DFT (r2SCAN) run on magnesium metagermanate (MgGeO₃) (P6₃/mmc, No. 194) finished: density ρ = 4.63 g/cm³, decomposition energy (negative if stable) = 182 meV atom⁻¹, atomisation energy per atom = 4.99 eV atom⁻¹; vs lab value: MgGeO3 (ilmenite, R-3): density = 4.97 g/cm³
r2SCAN+rVV10 run on TaNbGe2As6 (C2/m) finished: density ρ = 7.18 g/cm³, decomposition energy (negative if stable) = 69 meV atom⁻¹, atomisation energy per atom = 4.47 eV atom⁻¹, DOS at EF = 0.11 per eV per atom
DFT (r2SCAN) run on Y₄Sc₅Zr₂Rh₉B₁₆ (R3̄m, No. 166) finished: density ρ = 6.78 g/cm³, decomposition energy (negative if stable) = 43 meV atom⁻¹, atomisation energy per atom = 6.30 eV atom⁻¹, DOS at EF = 0.38 per eV per atom
r2SCAN+rVV10 run on Al₂RhSe₅ (aluminum rhodium selenide) (P2₁/c, No. 14) finished: cell volume per atom = 22 Å³ per atom
r2SCAN+rVV10 run on SiTeS₄ (C2/m, No. 12) finished: cell volume per atom = 24 Å³ per atom
r2SCAN+rVV10 run on W₃O₄Se₂ (P6₃/m, No. 176) finished: heat of formation = -1.6 eV atom⁻¹
r2SCAN+rVV10 run on ZnIr₂S₅ (zinc iridium sulfide) (C2/m, No. 12) finished: calculated energy gap = 0.2 eV
DFT (r2SCAN) run on InGa₃O₆ (indium gallium oxide) (C2/c, No. 15) finished: density ρ = 6.14 g/cm³, decomposition energy (negative if stable) = 6 meV atom⁻¹, atomisation energy per atom = 4.82 eV atom⁻¹
DFT (r2SCAN) run on Na₄Ni₂O₃ (sodium nickel oxide) (Pmm2, No. 25) (remark: the magnetic order is undecided) finished: maximum local magnetic moment = 0.90 Bohr magnetons, μ_0M_s = 0.18 T, E(lowest non-FM order) − E(FM) = 1 meV per magnetic atom
r2SCAN+rVV10 run on HfWO₅ (hafnium tungsten oxide) (P1̄, No. 2) finished: density ρ = 8.20 g/cm³, decomposition energy (negative if stable) = 24 meV atom⁻¹, atomisation energy per atom = 7.15 eV atom⁻¹
r2SCAN+U run on Ba₈V₇O₂₂ (barium vanadium oxide) (C2/m, No. 12) (remark: not an altermagnet) finished: current spin polarization P (maximized over direction) = 0.00 %, maximum altermagnetic spin splitting = 0.00 eV, avg. altermagnetic splitting ΔE_avg = 0.000 eV
DFT (r2SCAN) run on B27-titanium monoboride finished: density ρ = 4.60 g/cm³, decomposition energy (negative if stable) = -19 meV atom⁻¹, atomisation energy per atom = 6.33 eV atom⁻¹, DOS at EF = 0.45 per eV per atom; vs lab value: density = 4.52 g/cm³, cohesive energy = 279 kcal/mol (298 K)
DFT (r2SCAN) run on Al2(N3)3N (R-3m) finished: cell volume per atom = 34 Å³ per atom
r2SCAN+rVV10 run on RuSbTe₄ (P1, No. 1) finished: total magnetic moment per atom = 0.0 μB per atom
DFT (r2SCAN) run on NaAlH4 (I41/a) finished: bulk modulus B = 21 GPa
r2SCAN+U run on Zn2Ti2O5 (Cmc21) finished: heat of formation = -2.5 eV atom⁻¹
DFT (r2SCAN) run on V₃C₂ (vanadium carbide) (Fddd, No. 70) finished: density ρ = 5.72 g/cm³, atomisation energy per atom = 6.44 eV atom⁻¹, DOS at EF = 0.676 per eV per atom
r2SCAN+rVV10 run on Mn₃CoSb₅ (manganese cobalt antimonide) (P3m1, No. 156) finished: density ρ = 7.21 g/cm³, decomposition energy (negative if stable) = 36 meV atom⁻¹, atomisation energy per atom = 3.44 eV atom⁻¹, DOS at EF = 0.34 per eV per atom
DFT (r2SCAN) run on Ti₃Nb₂Mn₅ intermetallic (R3̄m, No. 166) finished: heat of formation = -0.1 eV atom⁻¹
r2SCAN+U run on Ni₂In₂O₅ (nickel indium oxide) (P1̄, No. 2) finished: density ρ = 6.74 g/cm³, decomposition energy (negative if stable) = 92 meV atom⁻¹
a fit to the RPA's screening (on r2SCAN's bands) run on Ca2SiO4 (P-3m1) finished: reciprocal screening length = 1.41 Å⁻¹
DFT (r2SCAN) run on B₅C₂ (C2, No. 5) finished: bulk modulus B = 266 GPa
DFT (r2SCAN) run on NaAgCuAuS₂ (Pbcm, No. 57) finished: total magnetic moment per atom = 0.0 μB per atom
DFT (r2SCAN) run on SrInRuO5 (C2/m) finished: density ρ = 6.18 g/cm³, decomposition energy (negative if stable) = 66 meV atom⁻¹, atomisation energy per atom = 4.96 eV atom⁻¹